DFT results

Li2FeP2Se6 [P312] / PET-OMat-S (machine-learned potential) / formation energy: -0.4 eV per atom
Hf3CN2 [P-3m1] / DFT-PBEsol / formation energy: -1.7 eV per atom
SnGeSi2O8 [Pmmm] / MACE-MPA-0 (machine-learned potential) / formation energy: -2.2 eV per atom
Ga6Se7 [P2_1/m] / DFT-PBEsol / formation energy: -0.4 eV per atom
NbZrMo2Si8 [Amm2] / MACE-MPA-0 (machine-learned potential) (remark: doubtful: it relaxed to a cell whose proportions differ from the given one's by over 8%) / formation energy: -0.4 eV per atom
HfTaVTe6 [P3m1] / optB88-vdW (remark: doubtful: it includes the strain energy of another functional's geometry) / formation energy: -0.4 eV per atom
Cd4BeZnSe2Te4 [P3m1] / DFT-PBEsol / formation energy: -0.4 eV per atom
rhombohedral LaGaO3 [R-3c], started as R3c / SevenNet-l3i5 (machine-learned potential) / formation energy: -2.7 eV per atom
Cs4TlF5 [C2/m] / DFT-r2SCAN (remark: doubtful: it includes the strain energy of another functional's geometry) / formation energy: -2.6 eV per atom
Hf2VO6 [P-3m1] / DFT-PBE (remark: doubtful: it includes the strain energy of another functional's geometry) / formation energy: -3.0 eV per atom
YCrO3 [Pnma] / DFT-r2SCAN (remark: not the ground state; doubtful: it includes the strain energy of another functional's geometry) / formation energy: -3.2 eV per atom
zinc selenide [P6_3/mmc] / PET-OMAD-S+D3(BJ) (machine-learned potential) / formation energy: -0.4 eV per atom; vs experiment: ZnSe (stilleite, F-43m): formation enthalpy = -163 kJ/mol, or -0.845 eV/atom
B2 CoFe [Pm-3m] / DFT (LDA) / formation energy: 0.0 eV per atom
Ta3Nb5N8 [Pm] / DFT-r2SCAN (remark: doubtful: it includes the strain energy of another functional's geometry) / formation energy: -1.3 eV per atom
NiPdSi [F-43m] / PET-OMat-S (machine-learned potential) / formation energy: -0.5 eV per atom
Ge2Ga2Te5 [P-3m1] / DFT (LDA) (remark: doubtful: it includes the strain energy of another functional's geometry) / formation energy: -0.1 eV per atom
Sr2ZrSnO6 [I4/m] / MACE-MPA-0+D3(BJ) (machine-learned potential) / formation energy: -3.0 eV per atom
K8Te3Se [Pm-3m] / PBE+D3(BJ) / formation energy: -1.0 eV per atom
KScTi2O6 [P4/mmm] / DFT-r2SCAN (remark: doubtful: it includes the strain energy of another functional's geometry) / formation energy: -3.1 eV per atom
PbSi3O8 [Immm] / DFT-PBEsol / formation energy: -2.1 eV per atom
CdHgSe2 [P-4m2] / DFT-PBEsol / formation energy: -0.4 eV per atom
Ti2CrSi6 [C222] / DFT-PBE / formation energy: -0.5 eV per atom
NbZrN2 [P-6m2] / PET-OMAD-S (machine-learned potential) / formation energy: -1.6 eV per atom
Hf2TiNb2N5 [I4mm] / DFT-r2SCAN (remark: doubtful: it includes the strain energy of another functional's geometry) / formation energy: -1.6 eV per atom
TaTi2IrO8 [Pmmm] / BLYP (remark: doubtful: it includes the strain energy of another functional's geometry) / formation energy: -2.6 eV per atom
BiSbSe3 [R3m] / DFT-r2SCAN (remark: doubtful: it includes the strain energy of another functional's geometry) / formation energy: -0.3 eV per atom
GaSc2BN4 [Pmm2] / DFT (LDA) (remark: doubtful: it includes the strain energy of another functional's geometry) / formation energy: -0.7 eV per atom
MoMnB8 [P2/m] / SevenNet-l3i5 (machine-learned potential) / formation energy: -0.2 eV per atom
RuBi2 [Pnnm] / rev-vdW-DF2 / formation energy: 0.2 eV per atom
Cd2Au [I4/mcm] / MACE-MPA-0 (machine-learned potential) / formation energy: -0.1 eV per atom
MnFeGa2F10 [C2/m] / DFT (LDA) (remark: doubtful: it includes the strain energy of another functional's geometry) / formation energy: -2.6 eV per atom
HgMg3S4 [P3m1] / PBE+D3(BJ) (remark: doubtful: it includes the strain energy of another functional's geometry) / formation energy: -1.2 eV per atom